Computed values

tetragonal iron selenide in P4/nmm, tetragonal / LDA (remark: doubtful) / density of states within about 0.2 eV of the Fermi level 0.724 states/eV per atom / mean Fermi velocity 2.603 10⁵ m/s
tetragonal ordered Cd0.5Hg0.5Te in P-4m2, tetragonal, at a pressure of 4 GPa / Stillinger-Weber (force field) (remark: without LO-TO splitting) / highest zone-center phonon frequency 209 cm⁻¹
B4N3P in Pmm2 / HSE03 / computed band gap 1.22 eV
2H β-gallium selenide / PET-MAD-S 1.6+D3(BJ) (machine-learned potential) / lowest optical phonon at the zone centre (negative if imaginary) 18.51 cm⁻¹